Q: What does DFT (r2SCAN) give for Y2Au4ZnSi3 (P-4m2)?
A: The unscreened plasma frequency is 4.85 eV, the Fermi-surface rms average of v_F is 7.72 ×10⁵ m/s, the ρ_0 × λ is 17.0 ×10⁻¹⁶ Ω m², the plasma frequency along the direction where it is lowest is 4.48 eV, the largest principal plasma frequency is 5.03 eV and the figure of merit ρλ along the optimal transport axis is 15.5 ×10⁻¹⁶ Ω m².

Task: estimate the DFT (r2SCAN) result for Ru2Rh9Pt (P4/mmm).
Answer: unscreened plasma frequency 6.79 eV, Fermi-surface rms average of v_F 4.68 ×10⁵ m/s, ρ_0 × λ 5.36 ×10⁻¹⁶ Ω m², plasma frequency along the direction where it is lowest 5.36 eV, largest principal plasma frequency 7.40 eV and figure of merit ρλ along the optimal transport axis 4.56 ×10⁻¹⁶ Ω m²

Q: What does DFT (r2SCAN) give for ZrTi2Fe (P4/mmm)?
A: The unscreened plasma frequency is 4.28 eV, the Fermi-surface rms average of v_F is 3.21 ×10⁵ m/s, the ρ_0 × λ is 9.25 ×10⁻¹⁶ Ω m², the plasma frequency along the direction where it is lowest is 3.45 eV, the largest principal plasma frequency is 4.64 eV and the figure of merit ρλ along the optimal transport axis is 8.08 ×10⁻¹⁶ Ω m².

Q: What does DFT (r2SCAN) give for Ta3W4Mo2 (P-3m1)?
A: The unscreened plasma frequency is 6.61 eV, the Fermi-surface rms average of v_F is 8.29 ×10⁵ m/s, the ρ_0 × λ is 9.80 ×10⁻¹⁶ Ω m², the plasma frequency along the direction where it is lowest is 6.35 eV, the largest principal plasma frequency is 6.73 eV and the figure of merit ρλ along the optimal transport axis is 9.44 ×10⁻¹⁶ Ω m².

Task: estimate the r2SCAN+rVV10 result for MnPtTe4 (C2/m).
Answer: unscreened plasma frequency 3.06 eV, Fermi-surface rms average of v_F 5.50 ×10⁵ m/s, ρ_0 × λ 31.4 ×10⁻¹⁶ Ω m², plasma frequency along the direction where it is lowest 2.90 eV, largest principal plasma frequency 3.24 eV and figure of merit ρλ along the optimal transport axis 27.1 ×10⁻¹⁶ Ω m²

Q: What does DFT (r2SCAN) give for HfZrTi (P-6m2)?
A: The unscreened plasma frequency is 3.09 eV, the Fermi-surface rms average of v_F is 2.97 ×10⁵ m/s, the ρ_0 × λ is 16.7 ×10⁻¹⁶ Ω m², the plasma frequency along the direction where it is lowest is 3.09 eV, the largest principal plasma frequency is 3.11 eV and the figure of merit ρλ along the optimal transport axis is 16.4 ×10⁻¹⁶ Ω m².

Q: What does DFT (r2SCAN) give for Nb5Al3B (P6_3/mcm)?
A: The unscreened plasma frequency is 2.86 eV, the Fermi-surface rms average of v_F is 3.47 ×10⁵ m/s, the ρ_0 × λ is 22.8 ×10⁻¹⁶ Ω m², the plasma frequency along the direction where it is lowest is 2.62 eV, the largest principal plasma frequency is 3.28 eV and the figure of merit ρλ along the optimal transport axis is 19.9 ×10⁻¹⁶ Ω m².

Task: estimate the DFT (r2SCAN) result for Y3TiAl8 (R3m).
Answer: unscreened plasma frequency 2.52 eV, Fermi-surface rms average of v_F 3.45 ×10⁵ m/s, ρ_0 × λ 27.8 ×10⁻¹⁶ Ω m², plasma frequency along the direction where it is lowest 1.91 eV, largest principal plasma frequency 2.77 eV and figure of merit ρλ along the optimal transport axis 23.4 ×10⁻¹⁶ Ω m²

Q: What does DFT (r2SCAN) give for Ti6Mn5Co (Immm)?
A: The unscreened plasma frequency is 4.04 eV, the Fermi-surface rms average of v_F is 3.49 ×10⁵ m/s, the ρ_0 × λ is 11.5 ×10⁻¹⁶ Ω m², the plasma frequency along the direction where it is lowest is 3.89 eV, the largest principal plasma frequency is 4.29 eV and the figure of merit ρλ along the optimal transport axis is 10.0 ×10⁻¹⁶ Ω m².

Task: estimate the DFT (r2SCAN) result for EuFe2P2 (I4/mmm).
Answer: unscreened plasma frequency 0.88 eV, Fermi-surface rms average of v_F 1.67 ×10⁵ m/s, ρ_0 × λ 123 ×10⁻¹⁶ Ω m², plasma frequency along the direction where it is lowest 0.73 eV, largest principal plasma frequency 1.12 eV and figure of merit ρλ along the optimal transport axis 79.7 ×10⁻¹⁶ Ω m²

Q: What does DFT (r2SCAN) give for Hf3Se4 (C2/m)?
A: The unscreened plasma frequency is 2.38 eV, the Fermi-surface rms average of v_F is 3.26 ×10⁵ m/s, the ρ_0 × λ is 30.5 ×10⁻¹⁶ Ω m², the plasma frequency along the direction where it is lowest is 1.45 eV, the largest principal plasma frequency is 2.85 eV and the figure of merit ρλ along the optimal transport axis is 23.0 ×10⁻¹⁶ Ω m².

Task: estimate the DFT (r2SCAN) result for YSc2O4 (Cmcm).
Answer: unscreened plasma frequency 2.86 eV, Fermi-surface rms average of v_F 5.08 ×10⁵ m/s, ρ_0 × λ 31.6 ×10⁻¹⁶ Ω m², plasma frequency along the direction where it is lowest 1.43 eV, largest principal plasma frequency 4.32 eV and figure of merit ρλ along the optimal transport axis 14.6 ×10⁻¹⁶ Ω m²

Q: What does DFT (r2SCAN) give for Ru2GaAl (P4/mmm)?
A: The unscreened plasma frequency is 7.29 eV, the Fermi-surface rms average of v_F is 5.78 ×10⁵ m/s, the ρ_0 × λ is 6.13 ×10⁻¹⁶ Ω m², the plasma frequency along the direction where it is lowest is 7.06 eV, the largest principal plasma frequency is 7.40 eV and the figure of merit ρλ along the optimal transport axis is 5.97 ×10⁻¹⁶ Ω m².

Q: What does DFT (r2SCAN) give for Y4GeAsS2 (P2/m)?
A: The unscreened plasma frequency is 3.87 eV, the Fermi-surface rms average of v_F is 7.86 ×10⁵ m/s, the ρ_0 × λ is 25.9 ×10⁻¹⁶ Ω m², the plasma frequency along the direction where it is lowest is 3.86 eV, the largest principal plasma frequency is 3.88 eV and the figure of merit ρλ along the optimal transport axis is 25.5 ×10⁻¹⁶ Ω m².

Q: What does DFT (r2SCAN) give for ScZrFe2Si2C (Cm)?
A: The unscreened plasma frequency is 1.81 eV, the Fermi-surface rms average of v_F is 2.09 ×10⁵ m/s, the ρ_0 × λ is 33.5 ×10⁻¹⁶ Ω m², the plasma frequency along the direction where it is lowest is 1.43 eV, the largest principal plasma frequency is 2.14 eV and the figure of merit ρλ along the optimal transport axis is 24.6 ×10⁻¹⁶ Ω m².

Task: estimate the DFT (r2SCAN) result for Au2SnP2 (Cmcm).
Answer: unscreened plasma frequency 5.13 eV, Fermi-surface rms average of v_F 7.85 ×10⁵ m/s, ρ_0 × λ 15.8 ×10⁻¹⁶ Ω m², plasma frequency along the direction where it is lowest 5.04 eV, largest principal plasma frequency 5.26 eV and figure of merit ρλ along the optimal transport axis 13.9 ×10⁻¹⁶ Ω m²

Q: What does DFT (r2SCAN) give for Ca2PdCu3Sn4 (P-4m2)?
A: The unscreened plasma frequency is 5.41 eV, the Fermi-surface rms average of v_F is 7.61 ×10⁵ m/s, the ρ_0 × λ is 13.3 ×10⁻¹⁶ Ω m², the plasma frequency along the direction where it is lowest is 4.01 eV, the largest principal plasma frequency is 5.98 eV and the figure of merit ρλ along the optimal transport axis is 11.1 ×10⁻¹⁶ Ω m².

Q: What does r2SCAN+rVV10 give for Ga2GeSb (I-42d)?
A: The unscreened plasma frequency is 5.04 eV, the Fermi-surface rms average of v_F is 7.18 ×10⁵ m/s, the ρ_0 × λ is 15.7 ×10⁻¹⁶ Ω m², the plasma frequency along the direction where it is lowest is 4.98 eV, the largest principal plasma frequency is 5.16 eV and the figure of merit ρλ along the optimal transport axis is 15.0 ×10⁻¹⁶ Ω m².

Task: estimate the DFT (r2SCAN) result for BaCa2Ag4 (Immm).
Answer: unscreened plasma frequency 3.83 eV, Fermi-surface rms average of v_F 6.10 ×10⁵ m/s, ρ_0 × λ 21.9 ×10⁻¹⁶ Ω m², plasma frequency along the direction where it is lowest 3.45 eV, largest principal plasma frequency 4.23 eV and figure of merit ρλ along the optimal transport axis 18.8 ×10⁻¹⁶ Ω m²

Task: estimate the DFT (r2SCAN) result for Pu4C2Cl5 (Immm).
Answer: unscreened plasma frequency 0.77 eV, Fermi-surface rms average of v_F 1.00 ×10⁵ m/s, ρ_0 × λ 130 ×10⁻¹⁶ Ω m², plasma frequency along the direction where it is lowest 0.18 eV, largest principal plasma frequency 1.17 eV and figure of merit ρλ along the optimal transport axis 57.3 ×10⁻¹⁶ Ω m²

Q: What does DFT (r2SCAN) give for Rh3Ge (I4/mcm)?
A: The unscreened plasma frequency is 2.83 eV, the Fermi-surface rms average of v_F is 2.26 ×10⁵ m/s, the ρ_0 × λ is 16.0 ×10⁻¹⁶ Ω m², the plasma frequency along the direction where it is lowest is 2.81 eV, the largest principal plasma frequency is 2.84 eV and the figure of merit ρλ along the optimal transport axis is 15.6 ×10⁻¹⁶ Ω m².

Q: What does DFT (r2SCAN) give for Co2AuSi4 (R-3m)?
A: The unscreened plasma frequency is 5.69 eV, the Fermi-surface rms average of v_F is 6.88 ×10⁵ m/s, the ρ_0 × λ is 10.8 ×10⁻¹⁶ Ω m², the plasma frequency along the direction where it is lowest is 2.62 eV, the largest principal plasma frequency is 6.72 eV and the figure of merit ρλ along the optimal transport axis is 7.73 ×10⁻¹⁶ Ω m².

Task: estimate the DFT (r2SCAN) result for Sr3Zn2Ge4 (C2/m).
Answer: unscreened plasma frequency 2.26 eV, Fermi-surface rms average of v_F 5.10 ×10⁵ m/s, ρ_0 × λ 54.7 ×10⁻¹⁶ Ω m², plasma frequency along the direction where it is lowest 1.08 eV, largest principal plasma frequency 3.10 eV and figure of merit ρλ along the optimal transport axis 32.7 ×10⁻¹⁶ Ω m²

Q: What does DFT (r2SCAN) give for Sc2Mg3 (P4/mmm)?
A: The unscreened plasma frequency is 2.73 eV, the Fermi-surface rms average of v_F is 3.18 ×10⁵ m/s, the ρ_0 × λ is 24.0 ×10⁻¹⁶ Ω m², the plasma frequency along the direction where it is lowest is 1.39 eV, the largest principal plasma frequency is 3.19 eV and the figure of merit ρλ along the optimal transport axis is 18.2 ×10⁻¹⁶ Ω m².